At the r²SCAN+rVV10 level, a Cl atom (bonded to Zr, and to Si of the surface; one of 2 alike) of intact adsorbed ZrCl4 on clean Si0.5Ge0.5(100)-p(2×2) with buckled dimers (coverage 0.82 per nm²) (remark: one random arrangement of the alloy) shows an internuclear distance of the chlorine-zirconium bond of 2.59 Å, an adsorbate–surface Cl–Si bond length of 2.26 Å and a vertical offset Δz from the highest non-H atom of the pre-adsorption surface of 1.4 Å.